Simulation summary

We ran DFT (PBEsol) on a neutral Bi vacancy (site 1 of 2) in Sc4AsBi3 [Cmmm] (32-atom cell) and found that its electronic DOS in a window of about ±0.4 eV centered on the Fermi energy is 0.425 states/eV per atom.
We ran DFT-LDA on ZrMnZn2Cu2 [Imm2] and found that its magnetocrystalline anisotropy per atom (positive favours an easy axis over an easy plane) is 0.000 meV atom⁻¹, its magnetocrystalline anisotropy energy per unit volume (positive values favor an easy axis) is -0.001 MJ/m³, its orbital magnetic moment μ$_L$ of the most magnetic species is 0.035 μ_B, its enthalpy of mixing ΔH$_{mix}$ from the F$\bar{4}$3m end members ZrMnZn$_4$ and ZrMnCu$_4$ is -23.97 meV atom⁻¹, its polycrystalline Poisson's ratio ν (Hill average) is 0.292 and its polycrystalline longitudinal elastic wave velocity v$_l$ is 5.433 km/s.